First-principles data

| Compound | Space group | Case | Method | Remark | Result |
|---|---|---|---|---|---|
| hydroxylated alpha-Al2O3 (0001) carrying 15.3 × 10¹⁴ bridging OH/cm² | - | band of the O-H stretch of OH bonded to two Al (the higher in wavenumber of 2 such; 2 modes per cell) at the reacting site before the step O-H* + HfCl4 → O-HfCl3* + HCl, cell covering 1.4 square nanometres | r2SCAN+rVV10 | such values missed their lab check in r2SCAN+rVV10 | intensity-weighted centroid of the harmonic frequencies 3865 cm-1; anharmonic frequency (Morse estimate) 3678 cm-1; harmonic frequency ω of the deuterated analog (D for H) 2813 cm-1 |
| otherwise H-covered Si(001)-2×1 | - | band of the antisymmetric stretch of H bonded to two Si (one mode per cell) at the reacting site after the step Cl* + H* → HCl(g) (with both atoms from the first of two neighbouring top atoms that aren't dimerised (SiH-Cl and SiH-H); each site atom also has an outer H), 2.4 nm² cell | DFT (PBEsol) | the product may have lower forms | band position (harmonic approximation) 1538 cm-1 |
| monoclinic hafnium oxide | P21/c | C–Sn defect pair (C_O–Sn_Hf), charge +4, at a 3-fold site of O, C1 symmetry, local vibrational mode: the 2nd highest of 3 | HSE06 at r2SCAN's lattice | its lab check passed, but had no case like this | harmonic wavenumber ν̃ 1426 cm-1 |
| α-cristobalite SiO2(101) with 4.9 single silanols per nm² | - | band of the symmetric C-H stretch of CH3 bonded to O (one mode per cell) at the reacting site after the step O-H* + Hf(MeCp)2Me(OMe) → O-Hf(MeCp)2(OMe)* + CH4, 1.6 nm² cell | rev-vdW-DF2 | such values missed their lab check in r2SCAN+rVV10; the product may have lower forms | band position (harmonic approximation) 2901 cm-1 |
| β-silicon nitride | - | P–P defect pair (P_Si–P_Si), charge -2, C1 symmetry, local vibrational mode: the 3rd highest of 4 found about its light atoms, in a phonon gap | PBEsol at r2SCAN's lattice | its lab check passed, but had no case like this; further local modes may be missing | harmonic wavenumber ν̃ 790 cm-1 |
| wurtzite gallium nitride | - | P–H defect pair (P_N–H_i), charge -1, Cs symmetry, local vibrational mode: the 3rd highest of 3 | HSE06 at r2SCAN's lattice | - | harmonic wavenumber ν̃ 1222 cm-1 |
| 2H-WS2 | P63/mmc | C on S's site next to interstitial H, 2H polytype, at the measured lattice, charge -1, C3v symmetry, local vibrational mode: the 3rd highest of 4 | hybrid DFT (HSE06) | - | harmonic wavenumber ν̃ 664 cm-1 |
| gaseous Bi(NH2)⁻ | - | doublet, anion of: amidobismuth | ωB97X-D3(BJ) | - | harmonic vibrational frequency of mode 1 of 6 (ascending order) 457 cm-1; harmonic vibrational frequency of mode 2 of 6 (ascending order) 584 cm-1; harmonic vibrational frequency of mode 3 of 6 (ascending order) 775 cm-1; harmonic vibrational frequency of mode 4 of 6 (ascending order) 1550 cm-1; harmonic vibrational frequency of mode 5 of 6 (ascending order) 3522 cm-1; harmonic vibrational frequency of mode 6 of 6 (ascending order) 3615 cm-1 |